First-principles data

monoclinic Nb1 O4 Sc1 (C2/m) by mBEEF (remark: doubtful: it includes the strain energy of another functional's geometry) -> relative energy E_rel (reference: P2/c structure) -3.07 meV atom⁻¹